Q: What does HSE06 hybrid DFT give for Pd substituting for Ni (8-fold site) in Y2Ni3TiGe4 (space group P-4m2) (1 in 12) (remark: doubtful: it includes the strain energy of another functional's geometry)?
A: The substitution energy E_sub is -0.9 eV.

Q: What does r2SCAN+rVV10 give for Mo substituting for In in PdIn (space group Pm-3m) (1 in 16)?
A: The substitution energy E_sub is 2.3 eV.

Q: What does rVV10 give for a substitutional P impurity at the Se site in SnHfS3Se (space group P-1, No. 2) (1/4 substitution)?
A: The substitution energy E_sub is 1.9 eV.

Task: estimate the OFR2 result for a substitutional Si impurity at the As site (next to 6 Nb) in NbTaCAs (space group P-6m2, No. 187) (1/8 substitution) (remark: doubtful: it includes the strain energy of another functional's geometry).
Answer: substitution energy E_sub 0.5 eV

Q: What does DFT (PBEsol) give for a substitutional Pb impurity at the Mo site in γ-molybdenum monocarbide (1/18 substitution)?
A: The substitution energy E_sub is 7.2 eV.

Q: What does PET-OMat-S (machine-learned potential) give for a substitutional In impurity at the Si site in diiron silicide (space group P-3m1, No. 164) (1/12 substitution)?
A: The substitution energy E_sub is 2.9 eV.

Task: estimate the DFT (PBEsol) result for In substituting for Cu in 2H-YCuO2 (space group P63/mmc) (1 in 8).
Answer: substitution energy E_sub 0.5 eV

Q: What does DFT (PBEsol) give for a substitutional Hg impurity at the Al site (site 2 of 3) in Al3Cu3Ti2 (space group Pmmm, No. 47) (1/12 substitution)?
A: The substitution energy E_sub is 1.1 eV.

Q: What does r2SCAN meta-GGA give for a substitutional Mg impurity at the Ag site (4-fold site) in BiAg2BaP (space group P4/nmm, No. 129) (1/16 substitution) (remark: doubtful)?
A: The substitution energy E_sub is -1.2 eV.

Task: estimate the r2SCAN meta-GGA result for a substitutional Se impurity at the O site (site 1 of 4) in Ga4CaO7 (space group C2/c, No. 15) (1/14 substitution).
Answer: substitution energy E_sub 4.0 eV

Q: What does GAM give for a substitutional Ge impurity at the Si site (site 2 of 3) in Ni2VSi3 (space group R3m, No. 160) (1/12 substitution) (remark: doubtful: it includes the strain energy of another functional's geometry)?
A: The substitution energy E_sub is 0.7 eV.

Q: What does MACE-MPA-0 (machine-learned potential) give for Au substituting for Sn in LiNbO3-type ZnSnO3 (space group R3c) (1 in 8)?
A: The substitution energy E_sub is 6.2 eV.